Computed values

HSE gives Ta2V4FeIr (Pm, #6) (+0.5% strain applied along the [010] axis) a density of states within about 0.2 eV of the Fermi level of 0.421 states/eV per atom.

SCAN gives WRu3 (Imm2) (-4.5% uniaxial strain along [001]) a density of states within about 0.2 eV of the Fermi level of 0.750 states/eV per atom and a mean Fermi velocity of 5.006 10⁵ m/s.

rVV10 gives SnPt2STe4Se (Cm, #8) (+3% [001]/[010] shear strain) a density of states within about 0.2 eV of the Fermi level of 0.309 states/eV per atom, an energy relative to the unstrained cell of 1.055 meV/atom and a shear stress of 0.421 GPa.

GGA-PBEsol gives Zr4NbGa3 (I4/mmm, #139) a density of states within about 0.2 eV of the Fermi level of 0.377 states/eV per atom.

r²SCAN gives TiTcNiAl (F-43m, #216) a density of states within about 0.2 eV of the Fermi level of 0.117 states/eV per atom, a shear modulus (Hill average) of 108.1 GPa, a Young's modulus (Hill average) of 274.0 GPa, an elastic constant C11 of 345.5 GPa, an elastic constant C12 of 121.4 GPa and an elastic constant C44 of 105.5 GPa.

MS0 predicts that WGe2 (I4/mmm, #139) has a density of states within about 0.2 eV of the Fermi level of 0.250 states/eV per atom and a mean Fermi velocity of 4.632 10⁵ m/s.

PBEsol+SOC gives Ca2Zn5Al2 (P4/mmm) (remark: doubtful) a density of states within about 0.2 eV of the Fermi level of 0.435 states/eV per atom.

AM05 predicts that Hf2S (P63/mmc) (-2.4% uniaxial strain along [1-100], other dimensions held) (remark: doubtful) has a density of states within about 0.2 eV of the Fermi level of 0.482 states/eV per atom.

PBEsol+SOC gives USi2 (P6/mmm, #191) (remark: doubtful: the cell's symmetry or starting geometry may have kept it from a lower structure) a density of states within about 0.2 eV of the Fermi level of 1.331 states/eV per atom.

rSCAN predicts that tetragonal Pt2Si (-2% strain applied along the [110] axis) has a density of states within about 0.2 eV of the Fermi level of 0.227 states/eV per atom and a mean Fermi velocity of 11.66 10⁵ m/s.

TPSS predicts that Pt2CuAl (P2/m) has a density of states within about 0.2 eV of the Fermi level of 0.492 states/eV per atom and a mean Fermi velocity of 5.039 10⁵ m/s.

GGA-PBEsol predicts that Ru3MoN2 (P3m1, #156) has a density of states within about 0.2 eV of the Fermi level of 0.764 states/eV per atom.

r²SCAN-L predicts that K4PtP2 (R-3m, #166) has a density of states within about 0.2 eV of the Fermi level of 0.896 states/eV per atom.

WC gives VRu2MoN4 (P3m1) a density of states within about 0.2 eV of the Fermi level of 0.691 states/eV per atom.

AM05 gives Ba2NbSnO6 (P4/mmm, #123) a density of states within about 0.2 eV of the Fermi level of 0.416 states/eV per atom.

HSE03 gives CoIr3 (Pm-3m) a density of states within about 0.2 eV of the Fermi level of 0.877 states/eV per atom and a mean Fermi velocity of 5.751 10⁵ m/s.

TM gives TiTaNiSi5 (P4/mmm) a density of states within about 0.2 eV of the Fermi level of 0.611 states/eV per atom.

GGA-PBEsol predicts that Co2N (P-31m, #162) has a density of states within about 0.2 eV of the Fermi level of 0.995 states/eV per atom.

r²SCAN gives Fe5Pb (P-3m1, #164) a density of states within about 0.2 eV of the Fermi level of 0.513 states/eV per atom, a spin polarisation near the Fermi level of -33.84 % and a largest spin moment on one atom of 2.896 μB.

GGA-PBEsol predicts that ordered Cs1.5K1.5Bi (P3m1, #156) has a density of states within about 0.2 eV of the Fermi level of 0.597 states/eV per atom.

vdW-DF predicts that Nb2VSe4Te2 (P3m1) has a density of states within about 0.2 eV of the Fermi level of 0.828 states/eV per atom, a spin polarisation near the Fermi level of 7.75 % and a largest spin moment on one atom of 1.170 μB.

OFR2 predicts that SrRhCuGe2 (I-4m2) has a density of states within about 0.2 eV of the Fermi level of 0.577 states/eV per atom.

r²SCAN predicts that Hf2IrSi2 (P4/mbm, #127) (+3% [100]/[001] shear strain) has a density of states within about 0.2 eV of the Fermi level of 0.377 states/eV per atom, an energy relative to the unstrained cell of 6.050 meV/atom and a shear stress of 3.966 GPa.

GGA-PBEsol gives W2Mo2CrN5 (P3m1, #156) (+1.5% strain applied along the [0001] axis) a density of states within about 0.2 eV of the Fermi level of 0.629 states/eV per atom, an energy relative to the unstrained cell of 4.384 meV/atom and a uniaxial stress, positive in tension of 10.10 GPa.